DFT results

- AlHBr* → AlH* + Br* over the clean Al-terminated D023-ZrAl₃(110) surface: RPBE//rev-vdW-DF2 activation barrier from the adsorbed reactant 0.23 eV
- wurtzite AlN (P63mc), Pd on Al's site, charge -2, spin 1/2, about Cs symmetry, nucleus: N with 4 Al at 1.89 to 1.91 Å, 3.15 Å from the atom with the most spin: HSE06 hybrid DFT isotropic ¹⁴N hyperfine coupling a 8.08 MHz, axial ¹⁴N hyperfine coupling b (A∥ = a + 2b) 1.18 MHz, quadrupole coupling eQVzz/h of ¹⁴N -0.09 MHz, net spin on the atom (in its Voronoi cell) 0.025 electrons, net s spin on the atom (in its PAW sphere) 0.003 electrons, net p spin on the atom (in its PAW sphere) 0.014 electrons
- monolayer WS2, etch step F2(g) → 2 F (together on 1 S) (F2 breaking its F-F bond), 1.39 nm² cell: RPBE//r2SCAN+rVV10 (remark: not checked against measurements) reaction energy (from the separated reactants to the product) -0.99 eV
- wurtzite GaN (P63mc), Fe on Ga's site next to interstitial N, net spin 3 μB at charge +1 and 4 μB at charge 0, in a metastable form at charge +1: HSE06 hybrid DFT (remark: may be a broken-symmetry spin state) mass-weighted displacement ΔQ between the charge states (+1/0) 1.46 amu^½ Å, largest displacement of an atom between the charge states (+1/0) 0.08 Å
- clean (111) surface of platinum, O atom (in C5MoO5; bonded to C; O-C 1.16 Å; one of 3 alike) of reacted Mo(CO)6 (split into C5MoO5 (on Pt) and CO (on Pt)), coverage 0.94 per nm²: PBEsol ΔSCF on r2SCAN+rVV10 geometries (remark: its lab check passed, but had no case like this; other products may be lower) core-level O 1s binding energy (from the Fermi level, calibrated to one measured line) 531.06 eV
- monoclinic HfO₂, Al_Hf–Sr_Hf, charge -3: r2SCAN meta-GGA (remark: such values missed their lab check) initial-state O 1s binding-energy shift from the perfect crystal (one atom 3.3 Å from the defect's centre, the lower in value of 2 sorts there) -1.22 eV, initial-state O 1s binding-energy shift from the perfect crystal (one atom 3.3 Å from the defect's centre, the higher in value of 2 sorts there) -1.11 eV, initial-state O 1s binding-energy shift from the perfect crystal (one atom 3.4 Å from the defect's centre, the lower in value of 2 sorts there) -1.51 eV, initial-state O 1s binding-energy shift from the perfect crystal (one atom 3.4 Å from the defect's centre, the higher in value of 2 sorts there) -0.75 eV, initial-state O 1s binding-energy shift from the perfect crystal (one atom 3.8 Å from the defect's centre) -0.51 eV, initial-state O 1s binding-energy shift from the perfect crystal (one atom 4.0 Å from the defect's centre) -0.92 eV
- tetragonal GeO₂, Zn_Ge center, charge 0, spin 1, about Cs symmetry, nucleus: O with 2 Ge at 1.83 Å and 1 Zn at 1.98 Å, 2.81 Å from the atom with the most spin, mean of 2 alike: HSE06 hybrid DFT isotropic ¹⁷O hyperfine coupling a -9.42 MHz, axial ¹⁷O hyperfine coupling b (A∥ = a + 2b) -5.45 MHz, quadrupole coupling eQVzz/h of ¹⁷O 7.65 MHz, field-gradient asymmetry η 0.26, net spin on the atom (in its Voronoi cell) 0.068 electrons, net s spin on the atom (in its PAW sphere) 0.003 electrons
- zircon (O₄SiZr), P_Si–Hᵢ, charge 0, atom: Zr with 8 O at 2.12 to 2.30 Å, 3.1 Å from the defect: r2SCAN ΔSCF (remark: such values missed their lab check, which had only other elements) core-level Zr 3d binding-energy shift (relative to the perfect crystal) -0.29 eV, initial-state part of the Zr 3d shift (relative to the perfect crystal) -0.27 eV, final-state (screening) part of the Zr 3d shift (relative to the perfect crystal) -0.02 eV
- interstitial Cl in amorphous In-Ga-Zn oxide (In:Ga:Zn = 1:4:1), mean over sites: DD-PBE0 (remark: a learned potential made the glass; not checked against measurements; a lower hop is often missed; one hop doesn't show how mobile it is) lowest single-hop barrier (charge -1, Cl moves to another place) 1.51 eV
- amorphous InGaZnO_x (In/Ga/Zn molar ratio 3/1/2), In atom (bonded to 6 O; 3.51 Å from the defect) at an O vacancy holding one H (charge -1; as H on metal; the missing O was bonded to 1 In and 3 Zn; nearest metals Zn at 1.7 Å, Zn at 1.9 Å, In at 2.0 Å, Zn at 2.1 Å and Zn at 3.3 Å): LAK on r2SCAN geometries (remark: such values missed their lab check, which had only other elements; a learned potential made the glass; it may ionize in a larger cell; metals trap two of the electrons, and in HSE06 such forms are almost never as stable as charge +1) quadrupole coupling C_Q of ¹¹⁵In -339 MHz
- H diffusion toward the bulk at the Ti(0001) surface, 1.9 H atoms/nm², from its most stable site on the surface to that up to 2.15 Å deep, no tunneling: rev-vdW-DF2 + harmonic transition-state theory (remark: this method missed its lab check; magnetic, but relaxed without spin) log10 of the rate constant in s⁻¹ (200 °C) 2.7, log10 of the rate constant in s⁻¹ (300 °C) 4.5, log10 of the rate constant in s⁻¹ (400 °C) 5.8
- clean (110) InP, reaction NH3(g) → NH2* + H* (dissociative adsorption; NH2 goes to the In atom and H to the P atom) at two bonded surface atoms (bare In and bare P), 1.47 nm² cell: r2SCAN+rVV10 (remark: charges from the smooth valence density) total Bader charge of the atoms that came from the gas (with the products adsorbed) -0.95 e